At the r2SCAN level, AlRhLu (space group Pnma) shows a calculated density of 9.27 g/cm³, an energy above the lowest-energy combination of other phases of -40 meV/atom, an atomization energy per atom of 5.42 eV per atom and a density of states at the Fermi level of 0.49 per eV per atom.
According to r2SCAN+rVV10, Mg3SiPo (space group R-3m) has a calculated density of 3.89 g/cm³, an energy above the lowest-energy combination of other phases of 21 meV/atom and an atomization energy per atom of 2.93 eV per atom.
According to r2SCAN, Hf16PdMg15N32 (space group I-4m2) has a calculated density of 8.73 g/cm³, an energy above the lowest-energy combination of other phases of 25 meV/atom and an atomization energy per atom of 6.07 eV per atom.
According to r2SCAN+rVV10, Sn6InCd6Ag14GdTe14Se14 (space group P1) has a calculated density of 5.95 g/cm³, an energy above the lowest-energy combination of other phases of 74 meV/atom and an atomization energy per atom of 3.08 eV per atom.
According to r2SCAN+D4, TaSe2 (tantalum(IV) selenide) (space group Pmma) has a calculated density of 8.06 g/cm³, an energy above the lowest-energy combination of other phases of 55 meV/atom and a density of states at the Fermi level of 0.26 per eV per atom. When TaSe2 (2H, P63/mmc) is measured, the density is 8.669 g/cm³.
At the r2SCAN level, KCuP2S6 (space group I4/mcm) (no spin) shows a calculated density of 2.10 g/cm³ and an atomization energy per atom of 3.38 eV per atom.
According to r2SCAN, spinel Rh2MgO4 has a calculated density of 6.26 g/cm³, an energy above the lowest-energy combination of other phases of -7 meV/atom and an atomization energy per atom of 4.91 eV per atom.
At the r2SCAN+rVV10 level, Li2Cr2O7 (space group C2/m) shows a calculated density of 2.49 g/cm³, an energy above the lowest-energy combination of other phases of 60 meV/atom and an atomization energy per atom of 4.73 eV per atom.
According to r2SCAN, ZnCd3Ti4B7 (space group P-3m1) has a calculated density of 6.23 g/cm³, an energy above the lowest-energy combination of other phases of 30 meV/atom, an atomization energy per atom of 5.23 eV per atom and a density of states at the Fermi level of 0.22 per eV per atom.
According to r2SCAN, Ni4LaCaSi4 (space group Cmmm) has a calculated density of 5.53 g/cm³, an energy above the lowest-energy combination of other phases of 6 meV/atom, an atomization energy per atom of 5.04 eV per atom and a density of states at the Fermi level of 0.64 per eV per atom.
According to r2SCAN+rVV10, ZnTe (zinc telluride) (space group Pa-3) has a calculated density of 6.18 g/cm³, an energy above the lowest-energy combination of other phases of 105 meV/atom and an atomization energy per atom of 2.52 eV per atom. When ZnTe (ZnS type, F-43m) is measured, the cohesive energy is 2.36 eV per atom (atomization enthalpy at 298 K, thermochemical cycle). When ZnTe (cubic, F-43m) is measured, the density is 5.636 g/cm³ (single crystal, 298 K).
At the MS2 level, Ir2Rh5Ta4Hf2Sb7 (space group C2) shows a calculated density of 11.52 g/cm³.
According to optB86b-vdW, Hg2Nb (space group I4/mmm) has a calculated density of 13.95 g/cm³, an energy above the lowest-energy combination of other phases of 202 meV/atom and a density of states at the Fermi level of 0.50 per eV per atom.
At the r2SCAN level, LiGdAg7Hg16Ga7S32 (space group P-42m) shows a calculated density of 6.10 g/cm³, an energy above the lowest-energy combination of other phases of 50 meV/atom and an atomization energy per atom of 2.78 eV per atom.
At the r2SCAN level, Ti24N31 (space group Cmmm) shows a calculated density of 4.50 g/cm³, an energy above the lowest-energy combination of other phases of 58 meV/atom, an atomization energy per atom of 6.42 eV per atom and a density of states at the Fermi level of 0.24 per eV per atom.
At the r2SCAN+U+rVV10 level, Ti4F15 (space group P2_1) shows a calculated density of 2.50 g/cm³ and an energy above the lowest-energy combination of other phases of 28 meV/atom.